First-principles data

monoclinic hafnium dioxide, Si-for-Hf substitution paired with a C-for-O substitution (Si(Hf)–C(O)); DFT-HSE06; E_b for Fermi level in the middle of the gap (energy released on pairing) 3.22 eV; E_b for neutral defects (energy released on pairing) 2.19 eV